{"compound": "matlockite (PbClF)", "space_group": "No. 129", "method": "DFT-r2SCAN", "ion-clamped dielectric constant": 4.29, "wavenumber of the softest optical phonon [1/cm]": 43, "highest optical phonon frequency for q → 0 including the nonanalytic term [1/cm]": 353}